DFT results

Compound  System  Theory  Remark  Adsorption energy (negative if bound) [eV]
O3 adsorbed on α-cristobalite SiO2(101) with 4.9 Si-CH3 per nm²  coverage 0.61 per nm², intact  rev-vdW-DF2//r2SCAN+rVV10  not checked against measurements; at best metastable, as a reacted form is lower in r2SCAN+rVV10  -0.16